Computed values

Ti (P6$_{3}$/mmc, No. 194), H bound to a monovacancy, H neighboring 5 Ti, incl. vacancy formation, μ_H from H$_{2}$(g) by PBEsol on rescaled r2SCAN geometries (remark: not checked against measurements) → solution energy without ZPE correction 1.37 eV, dissolution energy with r2SCAN zero-point correction 1.43 eV
gaseous C3F6⁺, doublet, cation of: hexafluoropropene by ωB97X-D3(BJ) → shortest carbon–fluorine bond length 1.259 Å, longest C–F bond length 1.325 Å, shortest C–C bond length 1.421 Å, d$_{max}$(C–C bond) 1.553 Å